NbMo (space group Cmm2), -0.5% biaxial strain in the (001) plane / PET-OMAD-S (machine-learned potential) / cell volume per atom: 16.3 Å3/atom
Sn2Sb2Se5 (space group Cm, #8), ε_[100] = -2%, uniaxial / SevenNet-0 (machine-learned potential) / total energy per atom referenced to zero strain: 1.234 meV atom⁻¹ / uniaxial tensile stress (negative in compression): -0.679 GPa
CuCl2 (space group R-3m) / PBE+D3(BJ) / formation energy: -0.50 eV/atom [experimental value: CuCl2 (C2/m): formation enthalpy -217.6 kJ/mol (298 K)]
AlGaScInSe6 (space group R3, #146) / SevenNet-0 (machine-learned potential) / B_0: 67 GPa